We ran r²SCAN+rVV10 on the etch step (*N)2Si(OH)2 + H2O(g) → (*N)Si(OH)3 + *NH (H2O breaking the Si-N back bond, with a neighbouring group of the surface as the proton's relay; once the site has reacted with 1 H2O) on non-crystalline Si3N4 with surface concentrations [NH2] = 4.3 nm⁻² and [NH] = 4.3 nm⁻² (Si site with initial bond lengths Si-O 1.63, 1.66 Å and Si-N 1.75, 1.79 Å, breaking the 1.75 Å bond, 1.16 nm² cell) (remark: one patch of a glass that a learned potential made; one site of one small amorphous model; the surface is metastable, as it has a lower form) and found that its slab HOMO energy vs. vacuum before the reaction step is -4.95 eV and its vacuum-aligned LUMO level of the starting slab is -1.01 eV.
When the etch step (*Ge)(*GeCl)(*Si)SiCl → the surface without it + SiCl2(g) (SiCl2 leaving, with its neighbour's Cl; once the site has reacted with 1 Cl2) on clean Si0.5Ge0.5(100)-p(2×2) with buckled dimers (lateral cell size: 1.22 nm²) is calculated with r²SCAN+rVV10 (remark: for the first to leave a perfect terrace; its k-points omit Γ, so the gap may be too wide; one random arrangement of the alloy), the highest occupied energy level of the slab relative to vacuum after the reaction step and removal of any gaseous product is -5.00 eV and the slab LUMO energy vs. vacuum after reaction, with any gas-phase product removed is -4.51 eV.
When the reaction O-H* + O-Zr(OH)3* → (O)2Zr(OH)2* + H2O (condensation; following O-H* + ZrCl4 → O-ZrCl3* + HCl and then O-ZrCl3* + H2O → O-ZrCl2(OH)* + HCl and then O-ZrCl2(OH)* + H2O → O-ZrCl(OH)2* + HCl and then O-ZrCl(OH)2* + H2O → O-Zr(OH)3* + HCl; the grafted Zr is bonded to one O and one OH of the surface) on non-crystalline SiO2 bearing 4.1 surface OH groups per nm² (computational cell spanning 1.45 nm^2) is calculated with r²SCAN+rVV10 (remark: one patch of a glass that a learned potential made), the slab HOMO energy vs. vacuum before reaction is -7.45 eV, the E_LUMO − E_vac of the slab before reaction is -1.71 eV and the transition-state shift in the cell's outward dipole with respect to the surface before the reaction step is 0.07 e Å.
We ran r²SCAN+rVV10 on the reaction O-Ti(OiPr)3* + H2O → O-Ti(OH)(OiPr)2* + iPrOH (co-reactant's ligand exchange; following O-H* + Ti(OiPr)4 → O-Ti(OiPr)3* + iPrOH; the grafted Ti is bonded to two O of the surface) on hydroxylated m-ZrO2(-111) with 4.5 bridging OH per nm² (computational cell spanning 1.33 nm^2) and found that its highest occupied level of the slab relative to the vacuum level after the reaction and removal of any gaseous product is -6.20 eV, its energy of the slab's lowest unoccupied state relative to the vacuum level after reaction and removal of any gas-phase product is -2.11 eV and its shift in the cell's dipole toward the vacuum after the step and purge of any gaseous product, referenced to the pre-step surface is -0.11 e Å.